Simulation summary

GGA-PBEsol run on lutetium palladium germanide (LuPdGe) (Imm2), r2SCAN structure, axes a < c < b finished: ρ₀λ product along a (constant mean free path approximation) = 15.0 ×10⁻¹⁶ Ω m², product of bulk resistivity and electron mean free path for current along b, with constant mean free path = 46.9 ×10⁻¹⁶ Ω m², ρλ along the c axis at constant λ = 41.5 ×10⁻¹⁶ Ω m², ratio λ/⟨σ⟩ of mean free path to direction-averaged conductivity (constant λ) = 26.8 ×10⁻¹⁶ Ω m²
r2SCAN with spin–orbit coupling run on Ca2Pt2Cd intermetallic (Immm) (remark: not checked against measurements) finished: ρ₀λ product along a (constant mean free path approximation) = 12.2 ×10⁻¹⁶ Ω m², product of bulk resistivity and electron mean free path for current along b, with constant mean free path = 16.3 ×10⁻¹⁶ Ω m², ρλ along the c axis at constant λ = 23.0 ×10⁻¹⁶ Ω m², orientation-averaged ρ₀λ figure of merit in the constant-mean-free-path approximation = 16.0 ×10⁻¹⁶ Ω m²
GGA-PBEsol run on WNi4 intermetallic (I4/m) (remark: not checked against measurements) finished: ρ₀λ product along a (constant mean free path approximation) = 14.1 ×10⁻¹⁶ Ω m², ρλ along the c axis at constant λ = 8.98 ×10⁻¹⁶ Ω m², orientation-averaged ρ₀λ figure of merit in the constant-mean-free-path approximation = 11.9 ×10⁻¹⁶ Ω m²
r2SCAN with spin–orbit coupling run on hafnium osmium phosphide (HfOsP) (P-62m) (remark: not checked against measurements; the lattice has imaginary phonons at 295 K in one or more functionals) finished: ρ₀λ product along a (constant mean free path approximation) = 35.5 ×10⁻¹⁶ Ω m², ρλ along the c axis at constant λ = 9.74 ×10⁻¹⁶ Ω m², orientation-averaged ρ₀λ figure of merit in the constant-mean-free-path approximation = 18.9 ×10⁻¹⁶ Ω m²